Computed values

Q: What does rev-vdW-DF2 give for a neutral single vacancy (site 1 of 2) in graphite (carbon) (P63/mmc) (pure-element reservoirs, 48-atom supercell)?
A: The defect formation energy is 8.0 eV.

Task: estimate the r2SCAN meta-GGA result for hexagonal ordered ZnS0.5Se0.5 (P63mc) (remark: doubtful: it includes the strain energy of another functional's geometry).
Answer: energy of formation -0.9 eV/atom

Task: estimate the DFT (PBEsol) result for zinc-blende MgSe (F-43m).
Answer: volume 26 Å³/atom

Q: What does DFT (PBE) give for a (010)-oriented surface of orthorhombic Pb2ZrTiO6 (lead zirconate titanate 50/50) (Amm2) (4.0 Å thick film)?
A: The mean distance to the nearest neighbour is 1.984 Å, the distance between the film's outermost nuclei is 3.619 Å and the shortest distance between two atoms is 1.765 Å.

Q: What does rev-vdW-DF2 give for the pyrite-type palladium diantimonide(001) surface (9.7 Å thick film)?
A: The density of states within about 0.2 eV of the Fermi level is 0.429 states/eV per atom.

Q: What does r2SCAN meta-GGA give for monoclinic hafnium vanadium oxide HfVO4 (P21) (remark: doubtful: it includes the strain energy of another functional's geometry)?
A: The energy of formation is -3.1 eV/atom.

Q: What does RPBE give for rhombohedral Al1 Ga1 In1 O6 Sc1 (R3) (remark: doubtful: it includes the strain energy of another functional's geometry)?
A: The energy of mixing from ScGaAl2O6 and ScGaIn2O6 in the R3 structure is 16.10 meV/atom.

Q: What does DFT (PBE) give for the orthorhombic ordered Hf0.25Ti0.75(100) surface (Imm2) (4.5 Å thick film)?
A: The work function is 2.7 eV.

Q: What does DFT (PBE) give for a two-dimensional (2D) nanosheet of Hf1 S6 Se2 Sn3?
A: The mean distance to the nearest neighbour is 2.615 Å, the height between the outermost atoms is 3.259 Å, the lattice constant a is 7.481 Å, the mean distance from Sn to its 6 nearest neighbours is 2.642 Å and the mean distance from Hf to its 6 nearest neighbours is 2.590 Å.

Task: estimate the SCAN result for Heusler VNi2Sn (Fm-3m).
Answer: density of states within about 0.4 eV of the Fermi level 0.996 states/eV per atom, spin polarisation near the Fermi level 32.30 % and largest spin moment on one atom 1.808 μB

In experiments on MoSi2 (I4/mmm), the work function is 4.5 eV (approximate mid-value of reported values).
Task: estimate the revPBE result for the β-moly disilicide(0001) surface (P6222) (6.6 Å thick film).
Answer: work function 4.0 eV

Q: What does DFT (PBEsol) give for the orthorhombic tungsten iridium oxide WIrO4(100) surface (Cmmm) (9.8 Å thick film)?
A: The work function is 5.5 eV.